When YScN2 [C2/m] is calculated with SevenNet-0 (machine-learned potential), the G_VRH is 100.0 GPa, the isotropic Young's modulus in the Voigt–Reuss–Hill (VRH) scheme is 254.2 GPa, the Poisson's ratio (Hill) is 0.271, the isotropic aggregate VP is 7.919 km/s, the S-wave velocity of the polycrystalline material is 4.438 km/s and the Debye characteristic temperature from elastic data is 621.7 K.

We ran Stillinger-Weber (force field) on Hg3Zn3Se2S2Te2 [Cm] and found that its G_VRH is 24.77 GPa, its isotropic Young's modulus in the Voigt–Reuss–Hill (VRH) scheme is 65.91 GPa, its highest zone-center phonon frequency of the computed cell is 412.6 1/cm, its ΔE_mix vs. Cm Hg3Zn3Se4Te2 and Cm Hg3Zn3S4Te2 is -4.805 meV atom⁻¹, its Poisson's ratio (Hill) is 0.331 and its isotropic aggregate VP is 3.812 km/s.

We ran DFT (PBEsol) on BeHg3Te4 [I-42m] and found that its G_VRH is 18.18 GPa, its isotropic Young's modulus in the Voigt–Reuss–Hill (VRH) scheme is 48.16 GPa, its c11 is 61.16 GPa, its c12 is 38.33 GPa, its c13 is 38.36 GPa and its c33 is 60.10 GPa.

We ran DFT (PBEsol) on Ag2SrGeCl6 [R3] and found that its G_VRH is 6.48 GPa, its isotropic Young's modulus in the Voigt–Reuss–Hill (VRH) scheme is 18.35 GPa, its c11 is 44.55 GPa, its c12 is 32.44 GPa and its c13 is 32.14 GPa.

When AgSbF6 [R-3] is calculated with SevenNet-l3i5 (machine-learned potential), the G_VRH is 3.97 GPa, the isotropic Young's modulus in the Voigt–Reuss–Hill (VRH) scheme is 9.43 GPa, the c11 is 8.36 GPa, the c12 is -0.21 GPa, the c13 is 6.16 GPa and the c33 is 17.64 GPa.

When AlVO4 [C2/m] is calculated with SevenNet-l3i5 (machine-learned potential), the G_VRH is 53.36 GPa, the isotropic Young's modulus in the Voigt–Reuss–Hill (VRH) scheme is 142.1 GPa, the Poisson's ratio (Hill) is 0.332, the isotropic aggregate VP is 7.857 km/s, the S-wave velocity of the polycrystalline material is 3.945 km/s and the Debye characteristic temperature from elastic data is 584.3 K.

When ZrCu2Ni2Ga [Imm2] is calculated with PET-OMat-S (machine-learned potential), the G_VRH is 54.92 GPa, the isotropic Young's modulus in the Voigt–Reuss–Hill (VRH) scheme is 146.5 GPa, the highest zone-center phonon frequency of the computed cell is 359.7 1/cm, the Poisson's ratio (Hill) is 0.334, the isotropic aggregate VP is 5.149 km/s and the S-wave velocity of the polycrystalline material is 2.572 km/s.

We ran SevenNet-0 (machine-learned potential) on SrSnBr6 [Fm-3m] and found that its G_VRH is 6.91 GPa, its isotropic Young's modulus in the Voigt–Reuss–Hill (VRH) scheme is 17.99 GPa, its c11 is 39.99 GPa, its c12 is 2.74 GPa, its c44 is 3.02 GPa and its Poisson's ratio (Hill) is 0.302.

When CsMg2Cd2Bi3 [P4mm] is calculated with PET-OMat-S (machine-learned potential), the G_VRH is 6.37 GPa, the isotropic Young's modulus in the Voigt–Reuss–Hill (VRH) scheme is 16.92 GPa, the c11 is 35.12 GPa, the c12 is 12.97 GPa, the c13 is 10.81 GPa and the c33 is 18.20 GPa.

We ran DFT (PBEsol) on SnGe4Se2Te3 [Cm] and found that its G_VRH is 29.01 GPa, its isotropic Young's modulus in the Voigt–Reuss–Hill (VRH) scheme is 71.07 GPa, its Poisson's ratio (Hill) is 0.225, its isotropic aggregate VP is 3.627 km/s and its S-wave velocity of the polycrystalline material is 2.161 km/s.

When SrAl2Ge2O8 [P-3] is calculated with DFT (PBEsol), the G_VRH is 34.92 GPa, the isotropic Young's modulus in the Voigt–Reuss–Hill (VRH) scheme is 92.56 GPa, the c11 is 153.5 GPa, the c12 is 77.00 GPa and the c13 is 53.81 GPa.

When AuCu7 [Fm-3m] is calculated with PET-OMat-S (machine-learned potential), the G_VRH is 43.15 GPa, the isotropic Young's modulus in the Voigt–Reuss–Hill (VRH) scheme is 117.6 GPa, the c11 is 173.4 GPa, the c12 is 127.0 GPa, the c44 is 65.32 GPa and the Poisson's ratio (Hill) is 0.362.

We ran PET-OMAD-S (machine-learned potential) on Ti4Al3Ag [I4/mmm] and found that its G_VRH is 54.15 GPa, its isotropic Young's modulus in the Voigt–Reuss–Hill (VRH) scheme is 139.5 GPa, its highest zone-center phonon frequency of the computed cell is 330.3 1/cm, its ΔE_mix vs. P4/mmm TiAl and P4/mmm TiAg is -2.442 meV atom⁻¹, its Poisson's ratio (Hill) is 0.288 and its isotropic aggregate VP is 6.054 km/s.

When Sn2SiGe3 [Imm2] is calculated with SevenNet-l3i5 (machine-learned potential), the G_VRH is 18.82 GPa, the isotropic Young's modulus in the Voigt–Reuss–Hill (VRH) scheme is 50.95 GPa, the Poisson's ratio (Hill) is 0.354, the Vickers hardness HV from an empirical formula is 2.841 GPa, the isotropic aggregate VP is 4.077 km/s and the S-wave velocity of the polycrystalline material is 1.939 km/s.

When ZrAuAg2 [I-4m2] is calculated with EAM (force field) (remark: doubtful: it relaxed to a cell whose proportions differ from the given one's by over 8%), the G_VRH is 23.94 GPa, the isotropic Young's modulus in the Voigt–Reuss–Hill (VRH) scheme is 67.24 GPa, the c11 is 130.8 GPa, the c12 is 99.17 GPa, the c13 is 119.2 GPa and the c33 is 142.6 GPa.

We ran BLYP on LiZrRhPb [F-43m] and found that its G_VRH is 39.24 GPa, its isotropic Young's modulus in the Voigt–Reuss–Hill (VRH) scheme is 104.0 GPa, its c11 is 132.5 GPa, its c12 is 82.43 GPa and its c44 is 53.01 GPa.